Computed values

With MS-PBEl, we obtain for neutral interstitial Al in orthorhombic AlCTi3 in Cmcm (supercell of 30 atoms) an electronic DOS in a window of about ±0.4 eV centered on the Fermi energy of 0.629 states/eV per atom.

With DFT (r2SCAN), we obtain for trigonal Pd6Sb2Si in P31m an electronic DOS in a window of about ±0.4 eV centered on the Fermi energy of 0.339 states/eV per atom.

Calculations on B on the C site (site 3 of 3) in triclinic C3Si4Sn3 in P1 (1/9 substitution) with DFT (LDA) yield an electronic DOS in a window of about ±0.4 eV centered on the Fermi energy of 0.135 states/eV per atom.

Calculations on monoclinic Ca2Co4Ga5Ge in Cm (dopants close together) with DFT-PBEsol yield an electronic DOS in a window of about ±0.4 eV centered on the Fermi energy of 0.639 states/eV per atom and an energy change ΔE on forming the pair from isolated defects of -0.100 eV.

Calculations on cubic HfMn in Fd-3m with DFT (r2SCAN) yield an electronic DOS in a window of about ±0.4 eV centered on the Fermi energy of 1.103 states/eV per atom.

With r²SCAN+SOC, we obtain for the neutral N vacancy in hexagonal N3RhSr3 in P63/m (supercell of 28 atoms) an electronic DOS in a window of about ±0.4 eV centered on the Fermi energy of 0.567 states/eV per atom.

Calculations on Ta substituting for Nb in NbRuCo4 in F-43m (1 in 4) with HISS yield an electronic DOS in a window of about ±0.4 eV centered on the Fermi energy of 0.409 states/eV per atom, a spin polarization P close to the Fermi level of -31.08 %, a net μ_spin per cell of 34.85 μB and a highest spin magnetic moment among all atomic sites of 2.148 μB.

Calculations on a neutral Al antisite on the Zn site in orthorhombic Al2Pt5Zn in Cmmm (supercell of 32 atoms) with hybrid DFT (HSE06) yield an electronic DOS in a window of about ±0.4 eV centered on the Fermi energy of 0.138 states/eV per atom.

With DFT (r2SCAN), we obtain for Pb on the In site (next to 3 Ag and 9 In) in trigonal Ag3In4Sn in P3m1 (1/16 substitution) (remark: doubtful) an electronic DOS in a window of about ±0.4 eV centered on the Fermi energy of 0.362 states/eV per atom.

With DFT (r2SCAN), we obtain for tetragonal Fe2GaNi in P4/mmm an electronic DOS in a window of about ±0.4 eV centered on the Fermi energy of 0.609 states/eV per atom, a spin polarization P close to the Fermi level of -46.92 %, an isotropic shear modulus μ (Hill approximation) of 50.82 GPa, a Hill Young's modulus EH of 138.1 GPa, a c11 of 187.0 GPa and a c12 of 173.5 GPa.

With DFT (r2SCAN), we obtain for Zn on the Ni site in rhombohedral CoNi2Sn4 in R-3m (1/8 substitution) an electronic DOS in a window of about ±0.4 eV centered on the Fermi energy of 0.508 states/eV per atom.

Calculations on tetragonal HfRhScZn in P4mm with r²SCAN+SOC yield an electronic DOS in a window of about ±0.4 eV centered on the Fermi energy of 0.631 states/eV per atom.

Calculations on In substituting for Sn (site 2 of 4) in SnGe2 in Pmm2 (1 in 8) with DFT-PBEsol yield an electronic DOS in a window of about ±0.4 eV centered on the Fermi energy of 0.119 states/eV per atom.

Calculations on Na on the Ca site in orthorhombic AuCaSr2 in Cmcm (1/6 substitution) with OFR2 yield an electronic DOS in a window of about ±0.4 eV centered on the Fermi energy of 0.897 states/eV per atom.

Calculations on In on the Ga site in rhombohedral GaRu4Zr3 in R-3m (1/4 substitution) with hybrid DFT (HSE06) yield an electronic DOS in a window of about ±0.4 eV centered on the Fermi energy of 0.319 states/eV per atom.

With N12, we obtain for La2Cu2O5 in Pbam an electronic DOS in a window of about ±0.4 eV centered on the Fermi energy of 0.256 states/eV per atom.

Calculations on Au on the Fe site in tetragonal FePtRh6 in P4/mmm (1/4 substitution) with MS-PBEl yield an electronic DOS in a window of about ±0.4 eV centered on the Fermi energy of 1.218 states/eV per atom, a spin polarization P close to the Fermi level of 2.34 %, a net μ_spin per cell of 3.536 μB and a highest spin magnetic moment among all atomic sites of 3.182 μB.

Calculations on the neutral La vacancy (14-fold site) in tetragonal ordered Mg0.75Zn0.25La in P4/mmm (supercell of 32 atoms) with DFT (LDA) yield an electronic DOS in a window of about ±0.4 eV centered on the Fermi energy of 1.039 states/eV per atom.

Calculations on O substituting for N (site 1 of 7) in Zr3Ti3NbN7 in Cm (1 in 21) with r²SCAN+rVV10 yield an electronic DOS in a window of about ±0.4 eV centered on the Fermi energy of 0.379 states/eV per atom.

Calculations on Al substituting for Sn in SnSi7 in P21/m (25% Al) with SOGGA11 yield an electronic DOS in a window of about ±0.4 eV centered on the Fermi energy of 0.125 states/eV per atom.

With OFR2, we obtain for N substituting for S (site 1 of 2) in 4Hb-TaS2 in P63/mmc (1 in 24) an electronic DOS in a window of about ±0.4 eV centered on the Fermi energy of 0.529 states/eV per atom.

With hybrid DFT (HSE06), we obtain for Y on the La site (next to 3 S and 3 Se) in rhombohedral AsLa8S3Se4 in R-3m (1/16 substitution) an electronic DOS in a window of about ±0.4 eV centered on the Fermi energy of 0.380 states/eV per atom.

Calculations on the neutral F vacancy in trigonal F6NbZn in P312 (supercell of 24 atoms) with DFT (r2SCAN) yield an electronic DOS in a window of about ±0.4 eV centered on the Fermi energy of 0.712 states/eV per atom.

Calculations on tetragonal In6Ir in P4/mmm with r²SCAN+rVV10 yield an electronic DOS in a window of about ±0.4 eV centered on the Fermi energy of 0.430 states/eV per atom.